DFT results

The reaction La* + 3 F* + SiBr4(g) → La vacancy + LaF2Br(g) + SiFBr3(g) at a top La atom (originally bonded to 9 F) on LaF₃ surface with (0001) orientation (in-plane supercell area: 1.33 nm2) was studied in r2SCAN+rVV10 (remark: this method missed its lab check on which materials etch), where its overall reaction energy per removed atom equals 5.67 eV.
the gas-phase dissociative electron attachment e⁻ + GeH2(vinyl) → GeH(vinyl)⁻ + H was studied in PBE0-D3(BJ)//ωB97X-D3(BJ) (remark: not checked against measurements), where its thermochemical threshold E_th(0 K) equals 1.27 eV.
A nearest-neighbor Mg_Si–Hᵢ pair in beta-Si₃N₄ (charge 0, Cs symmetry, local vibrational mode: the 2nd highest of 3 found about its light atoms, a bend or wag of H across its bond to N) was studied in r2SCAN (remark: may lie within the host's longitudinal optical band), where its fractional contribution of the defect's hydrogen atom to the kinetic energy of the mode equals 0.67, its modal KE fraction (N neighbour, 1.03 Å from defect H) equals 0.17 and its angle between the c axis and the displacement of the defect H atom equals 1 °.
The reaction O-H* + Mo(PhEt)2 → O-Mo(PhEt)(PhEt·H)* (Mo(PhEt)2 = bis(ethylbenzene)molybdenum) on hydroxylated monoclinic ZrO₂(1̄11) with 4.5 bridging OH nm⁻² (1.33 nm² periodic slab model) was studied in optB88-vdW//r2SCAN+rVV10 (remark: not checked against measurements), where its reaction energy from the separated reactants to the adsorbed products equals -0.76 eV.
(001)-oriented polar orthorhombic Hf₀.₅Zr₀.₅O₂ (space group Pca2_1) between short-circuited (110)-oriented tungsten electrodes (8 cation planes thick, ordered alloy, bcc W strained to fit the film, abrupt single-domain model, polarization counted from cubic fluorite, with 1/2 O removed and 1/2 F added for each outermost cation at its top interface, at the top electrode) was studied in TASK on r2SCAN+rVV10 geometries (remark: the same calculation in r2SCAN+rVV10 missed its lab check; includes any change in the interface's bonding), where its electron barrier with polarization pointing away from the electrode minus that with it pointing toward the electrode equals -0.44 eV.
the gas-phase dissociation SiMe2(NHtBu)⁺ → SiMe2⁺ + NHtBu was studied in ωB97M-V//ωB97X-D3(BJ) (remark: not checked against measurements), where its reaction energy for dissociation at 0 K equals 5.52 eV.
Within ωB97M-V//r2SCAN+rVV10, the reaction O-H* + Ru(dmbd)(CO)3 → O-Ru(CO)3(dmbd·H)* (Ru(dmbd)(CO)3 = tricarbonyl(2,3-dimethylbutadiene)ruthenium) at a full inhibitor layer of butylphosphonic acid (bound by BuPO3H2 + OH* → PC4H10O3* + H2O; 3.4 per nm²) on amorphous SiO₂ film surface with an areal OH density of 4.1/nm² (1.45 nm² periodic slab model) (remark: not checked against measurements; from a constrained structure, not a true saddle; one patch of a glass that a learned potential made; the slab has a lower form) is found to have an apparent barrier (transition state vs. separated reactants) of 4.38 eV and an activation barrier from the adsorbed state of 5.21 eV.
Within r2SCAN+rVV10, rs-GaN doped with 12.5% O (anion-site basis) and containing 4.17% compensating cation vacancies (cation-site basis) (Ga₄₆N₄₂O₆ cell at its equilibrium lattice parameters) (remark: not checked against measurements) is found to have a lattice parameter a of 4.216 Å.
Within PBE0-D3(BJ), the gas-phase reaction As(NHMe)3 → As(NHMe)2 + NHMe (remark: not checked against measurements) is found to have a BDE at 298 K of 259.0 kJ/mol and an entropy of reaction, ΔS_rxn (T = 298 K, P = 1 bar) of 188 J/(mol K).
Within r2SCAN + Landauer transport, the (11-27)[1-100] symmetric tilt grain boundary in hcp Zr (remark: this method missed its lab check; may depend on the cell's size) is found to have a specific resistance of 3.27 fΩ m², a 1 − T̄ (T̄ = mean electron transmission probability) of 65.7 % and an area-normalised Landauer conductance, G/A of 0.2008 ×10¹⁵ S/m².
the NH-decorated oxygen vacancy close to the a-SiO₂/a-InGaZnO₄ interface in model 2 (within non-crystalline InGaZnO₄, 1.2 Å from interface no. 1) was studied in HSE06 (remark: one site in one model; this method missed its lab check), where its isotropic HFCC (14N) of the atom with the largest spin population, charge state +1 equals 28.7 MHz.
CH₃CCHCCH₂* on Al-terminated θ-CuAl₂(001) with 10.9 O* per nm² already present (periodic surface cell of 1.46 square nanometres) was studied in RPBE//rev-vdW-DF2 (remark: the same calculation in rev-vdW-DF2 missed its lab check on clean surfaces; the surface itself rearranges; the layer rearranges into a higher form than its reference, and a lower one may exist; the layer has a lower arrangement that the search missed; may include a further rebuilding of the surface), where its E_f (vs. CH₄(g), H₂(g)) equals 6.78 eV and its adsorption energy relative to that on the clean surface (positive = destabilized) equals 1.02 eV.
Within r2SCAN+rVV10 on r2SCAN geometries, one impact of a neutral 8 eV He atom on bare W(100) slab (incident along the normal, on a line that passes 1.41 Å from W at the top and 1.74 Å from W at the top, slab at 0 K, at the moment of the greatest force on the projectile) (remark: not checked against measurements; one trajectory, not a mean) is found to have a relative potential energy (reference: substrate at rest, projectile far from the surface) of 6.76 eV.
A C atom (in C8H8O2Ru; bonded to H, 2 C and Ru; C-C 1.43 to 1.52 Å, C-Ru 2.25 Å; one of 2 alike) of the adsorbed product of the step Ru(chd)(CO)3 → Ru(chd)(CO)2* + CO (chd = 1,3-cyclohexadiene) on hydroxylated α-Al2O3(0001), with 15.3 bridging OH per nm² (coverage 0.73 per nm²) was studied in HSE06 ΔSCF on r2SCAN+rVV10 geometries (remark: its lab check passed, but had no case like this; the product may have lower forms), where its E_B(C 1s) (adsorbate-free surface E_vac = 0, calibrated to one experimental line) equals 288.52 eV.
Within HISS, H_i near the a-Al₂O₃/a-In₃GaZn₂O₈ interface (3.2 Å into a-Al₂O₃ from interface 1, q = +1: 1 O neighbors, q = -1: 2 Al + 1 Zn neighbors, E_F = E_VBM(a-In₃GaZn₂O₈), H₂ molecule reference) (remark: one site in one model; its depth differs with its charge; not checked against measurements) is found to have a defect formation energy in charge state -1 of 5.42 eV.
Within scalar-relativistic r2SCAN, the aluminum–nickel neutral-atom pair in isolation (most stable electronic state found within the spin-unrestricted approach) (remark: spin-contaminated, so the true ground state's may differ) is found to have a number of unpaired electrons (n_α − n_β) at r = 0.9 Å of 1.